DFT results

Nb substituting for In in wurtzite InAs [P63mc] (1 in 18) was studied in DFT-HSE06, where its calculated energy gap between occupied and unoccupied states equals 0.316 eV and its largest single-site spin moment (m_max) equals 1.372 μB.